Calculated properties

Calculations on the (211) surface of FeCoSb (F-43m) with r²SCAN yield a γ_surf of 1.53 J/m². Calculations on the (10-13) surface of tungsten dinitride (P6422) with r²SCAN (remark: may be polar) yield a γ_surf of 1.61 J/m². With PBEsol, we obtain for the (011) surface of TaPt (Pmma) a γ_surf of 2.54 J/m². With r²SCAN, we obtain for the (100) surface of AlSF (P42/mmc) a γ_surf of 0.80 J/m². With r²SCAN, we obtain for the (10-13) surface of Co3Be2Si (P-3m1) (NM calculation) a γ_surf of 3.18 J/m². Calculations on the (001) surface of Pt3Ag2Au4 (C2/m) with r2SCAN+rVV10 yield a γ_surf of 1.36 J/m². With r²SCAN, we obtain for the (112) surface of Li3AlSb2 (I-42d) (remark: may be polar) a γ_surf of 0.46 J/m². With r²SCAN, we obtain for the (111) surface of Zr2Ru4PbSn (P4/mmm) a γ_surf of 2.21 J/m². Calculations on the (120) surface of SiAs2Se4 (P42/m) with r2SCAN+rVV10 yield a γ_surf of 0.34 J/m². Calculations on the (11-23) surface of Mg4Ge2Te3 (P63/mmc) with r2SCAN+rVV10 (remark: perhaps lowered by a distortion) yield a γ_surf of 0.59 J/m². Calculations on the (021) surface of Ir2Ga2Sn (Pbcn) with r²SCAN yield a γ_surf of 1.33 J/m². With r²SCAN, we obtain for the (110) surface of K2PdSnSe4 (I4/mcm) a γ_surf of 0.24 J/m². With r2SCAN+rVV10, we obtain for the (111) surface of copper selenophosphate (I-42m) (remark: may be polar) a γ_surf of 0.52 J/m². With r²SCAN, we obtain for the (110) surface of TiNiZn2 (Fm-3m) (NM calculation) a γ_surf of 1.76 J/m². Calculations on the (001) surface of LiZr2Ta2C3O2 (P2/m) with r²SCAN yield a γ_surf of 0.69 J/m². With r²SCAN, we obtain for the (101) surface of MgSb2S4 (C2/m) a γ_surf of 0.16 J/m².